Calculated properties

WC gives MoTaN in #129 a density of states within about 0.2 eV of the Fermi level of 0.260 states/eV per atom. TM gives SnGe in F-43m (+1.5% biaxial strain in the (001) plane) a density of states within about 0.2 eV of the Fermi level of 0.028 states/eV per atom, an energy relative to the unstrained cell of 3.293 meV/atom and a mean in-plane stress, positive in tension of 1.454 GPa. HSE06+D3(BJ) predicts that VSnS<sub>4</sub> in #10 (remark: doubtful: the cell isn't fully relaxed) has a density of states within about 0.2 eV of the Fermi level of 0.125 states/eV per atom, a spin polarisation near the Fermi level of 64.68 % and a largest spin moment on one atom of 1.164 μB. optB88-vdW gives gallium(III) phosphide in #187 a density of states within about 0.2 eV of the Fermi level of 0.431 states/eV per atom, a mean Fermi velocity of 9.782 10⁵ m/s and an energy relative to the zinc blende structure of 549.2 meV/atom. HSE06 gives SnCuNi<sub>2</sub> in #139 a density of states within about 0.2 eV of the Fermi level of 0.422 states/eV per atom and a mean Fermi velocity of 6.972 10⁵ m/s. HSE06 predicts that Au<sub>4</sub>ZrMg<sub>2</sub>Ge in #123 has a density of states within about 0.2 eV of the Fermi level of 0.336 states/eV per atom, a shear modulus (Hill average) of 30.79 GPa, a Young's modulus (Hill average) of 83.37 GPa, an elastic constant C11 of 141.5 GPa, an elastic constant C12 of 53.33 GPa and an elastic constant C13 of 82.87 GPa. HSE06 predicts that Pt5Pd in Cmmm (+4.5% shear strain between [001] and [100]) has a density of states within about 0.2 eV of the Fermi level of 1.176 states/eV per atom, an energy relative to the unstrained cell of 4.600 meV/atom and a shear stress of 2.735 GPa. LDA gives ScCoFeGe2 in I-4m2 (-0.75% biaxial strain in the (001) plane) a density of states within about 0.2 eV of the Fermi level of 0.667 states/eV per atom, an energy relative to the unstrained cell of 1.481 meV/atom and a mean in-plane stress, positive in tension of -1.754 GPa. MS0 gives W<sub>2</sub>GaCuO<sub>6</sub> in #146 (-0.8% (0001) biaxial strain) a density of states within about 0.2 eV of the Fermi level of 0.500 states/eV per atom. optB88-vdW gives Bi<sub>3</sub>PdZr<sub>2</sub> in #115 a density of states within about 0.2 eV of the Fermi level of 0.617 states/eV per atom. HSE06 gives dicobalt carbide in #58 (-2.4% [100] uniaxial strain) a density of states within about 0.2 eV of the Fermi level of 0.456 states/eV per atom, an energy relative to the unstrained cell of 4.191 meV/atom and a uniaxial stress, positive in tension of -6.200 GPa. r²SCAN predicts that TlAgSe<sub>2</sub> in #166 (+2.4% (11-20) biaxial strain) has a density of states within about 0.2 eV of the Fermi level of 0.595 states/eV per atom, a mean Fermi velocity of 4.691 10⁵ m/s and a mean in-plane stress, positive in tension of 1.681 GPa.